Computed values

A neutral In-on-P antisite in rock-salt InP (Fm-3m) (32-atom cell, In-rich) was studied in vdW-DF (remark: doubtful: it includes the strain energy of another functional's geometry), where its ΔE_f equals 0.9 eV.

Within GGA-PBEsol, a neutral H interstitial in diamond-cubic Ge (Fd-3m) (32-atom cell, from the pure elements) is found to have a ΔE_f of 1.5 eV.

A neutral Hg vacancy defect (Vac_Hg) in CdHgSeTe (P3m1) (36-atom host supercell, chemical potentials taken from the elemental phases) was studied in GGA-PBE, where its ΔE_f equals 1.9 eV.

Within r²SCAN, a neutral Ta vacancy defect (Vac_Ta) (site 1 of 3) in zirconium tantalum carbide (ZrTa₅C₆) (P3̄m1) (36-atom host supercell, chemical potentials taken from the elemental phases) (remark: doubtful) is found to have a ΔE_f of 5.3 eV.